At the DFT-r2SCAN level, the (10-10) surface of BiTiTaO6 [P-31c] (ending in Ti (out of TiTa) over half a plane of O, half a plane of O, Ta (out of TiTa) and Bi2O4, from the bulk band edges) shows an ionization potential (IP) of 5.51 eV.
At the r²SCAN with HSE06 band edges level, Se on P's site in CdP2 [I4122] (in the growth that favours it most) shows a defect formation energy of the +1 charge state for EF at the valence band edge of 0.57 eV, a defect formation energy of the 0 charge state for EF at the valence band edge of 1.91 eV and a defect formation energy of the -1 charge state for EF at the valence band edge of 3.70 eV.
According to r²SCAN with HSE06 band edges, interstitial H in Pr4Ga2O9 [P21/c] (remark: 4f levels left out) has a transition level (+1/-1) above Ev of 3.61 eV and a transition level (+1/-1) below Ec of 1.54 eV.
At the DFT-HSE06 level, the cubic GdPtSb (100) surface [F4̄3m] (GdSb-terminated, with Pt beneath, from the bulk band edges) shows an EA of 2.56 eV.
At the DFT-r2SCAN level, the tetragonal BaCa₄Cu₂N₄ (110) surface [P4/ncc] (terminated by half a plane of Ba, with CuN₂ beneath, from the bulk band edges) shows an ionization potential (IP) of 2.07 eV.
At the DFT-r2SCAN level, HfCrC [P-62m] shows an average volume per atom of 11.7 Å³/atom.
According to DFT-r2SCAN, monoclinic Bi₂(SeO₃)₂(SeO₄) [C2/c] has a formation energy from the elements of -1.01 eV per atom.
At the DFT-r2SCAN level, cubic Ni₂GaO₄ [Fd3̄m] shows a m(Ni) of 1.33 Bohr magnetons and a m(O) of 0.05 Bohr magnetons.
At the r²SCAN with HSE06 band edges level, H at an interstitial site in ε-bismuth sesquioxide (growth conditions giving the lowest defect formation energy) shows a defect formation energy at mid-gap of 0.22 eV.
According to r²SCAN with HSE06 band edges, H at an interstitial site in cubic Mg₆GeO₈ [Fm3̄m] (growth conditions giving the lowest defect formation energy) (remark: further charges may be stable) has a defect formation energy of the +1 charge state for EF at the valence band edge of -2.28 eV, a defect formation energy of the 0 charge state for EF at the valence band edge of 2.95 eV and a defect formation energy of the -1 charge state for EF at the valence band edge of 8.08 eV.
At the r²SCAN with HSE06 band edges level, B vacancy in K2Zr(BO3)2 [R-3m] shows a no-phonon line energy for electron trapping by the defect in charge state -2 of 2.67 eV, a Franck–Condon relaxation energy on electron trapping by the -2 charge state of 1.41 eV, a ⟨ħω⟩ (e⁻ capture, initial q = -2) of 72 meV, a lower-bound Huang-Rhys factor for capture of an electron by the defect with charge -2 of 19.5, a classical energy barrier to non-radiative electron capture by the defect in charge state -2 of 0.28 eV and a photoluminescence peak energy for radiative recombination of a conduction-band electron with the defect in charge state -2 of 1.26 eV.
At the DFT-r2SCAN level, the triclinic Ba₄ZrN₄ (011) surface [P1̄] (Ba-terminated, with Ba and N beneath, from the bulk band edges) (remark: The ionisation energy lies outside the usual range, so it may be wrong) shows an ionization potential (IP) of 1.69 eV.